DFT results

formula  symmetry  case  method  remark  formation energy [eV]
Sn3GeSSe7  P3m1  neutral S-on-Sn antisite (site 3 of 3), 48-atom cell, from the pure elements  optB88-vdW  doubtful: it includes the strain energy of another functional's geometry  1.8
Sr2Rh2GeSi  P4mm, no. 99  V_Rh⁰ center, 24-atom cell, chemical potentials of the pure elements  DFT (r2SCAN)  -  2.7
Pd7Cu2  P-31m  neutral Pd vacancy (next to 6 Cu and 6 Pd), 27-atom cell, Pd-rich  BEEF-vdW  doubtful: it includes the strain energy of another functional's geometry  1.0
Ba2AgZn4Al3  P-4m2, no. 115  V_Ag⁰ center, 40-atom cell, chemical potentials of the pure elements  DFT (PBEsol)  -  0.8
MoSi5C6  P3m1, no. 156  V_Si⁰ center (site 4 of 5), 48-atom cell, chemical potentials of the pure elements  DFT (r2SCAN)  -  6.8
TaW2Mo5  I4/mmm, no. 139  Mo_W⁰ center, 32-atom cell, chemical potentials of the pure elements  SCAN+rVV10  doubtful: it includes the strain energy of another functional's geometry  0.0
Fe7Ir  I4/mmm  neutral Ir vacancy, 32-atom cell, Ir-rich  SevenNet-l3i5 (machine-learned potential)  -  2.3
GaAlNP  Pmn21  neutral Ga-on-P antisite, 32-atom cell, from the pure elements  PET-OMat-S+D3(BJ) (machine-learned potential)  -  2.6
EuMo6Se8  R-3, no. 148  V_Se⁰ center (3-fold site), 30-atom cell, chemical potentials of the pure elements  PET-OMat-S (machine-learned potential)  -  2.5
Pt5S4Se3Te3  P1, no. 1  V_Se⁰ center (site 1 of 3), 30-atom cell, chemical potentials of the pure elements  PET-MAD-S 1.6 (machine-learned potential)  doubtful: it includes the strain energy of another functional's geometry  1.6
Cs3KS2  P-4m2, no. 115  Cs_K⁰ center, 24-atom cell, chemical potentials of the pure elements  hybrid DFT (HSE06)  doubtful: it includes the strain energy of another functional's geometry  0.0
W2Mo2GeSi7  Cm, no. 8  V_Mo⁰ center, 36-atom cell, chemical potentials of the pure elements  DFT (r2SCAN)  -  3.6